At the r²SCAN level, NaTbSe2 (R-3m) shows an electron-phonon coupling λ with 0.1 electrons per atom in r2SCAN of 0.29, a logarithmic mean energy of the phonons that couple with 0.1 electrons per atom in r2SCAN of 11.9 meV, a superconducting temperature by anisotropic theory with 0.1 electrons per atom in r2SCAN of 0.0 K and a superconducting temperature with 0.1 electrons per atom in r2SCAN of 0.0 K.

According to r²SCAN, monoclinic KInO (C2/m) has an electron-phonon coupling λ with 0.1 electrons per atom in r2SCAN of 0.41, a logarithmic mean energy of the phonons that couple with 0.1 electrons per atom in r2SCAN of 15.9 meV, a superconducting temperature by anisotropic theory with 0.1 electrons per atom in r2SCAN of 0.8 K and a superconducting temperature with 0.1 electrons per atom in r2SCAN of 0.7 K.

According to r²SCAN, Janus SnSeS (P3m1) has an electron-phonon coupling λ with 0.1 electrons per atom in r2SCAN of 1.01, a logarithmic mean energy of the phonons that couple with 0.1 electrons per atom in r2SCAN of 14.1 meV, a superconducting temperature by anisotropic theory with 0.1 electrons per atom in r2SCAN of 11.5 K and a superconducting temperature with 0.1 electrons per atom in r2SCAN of 11.9 K.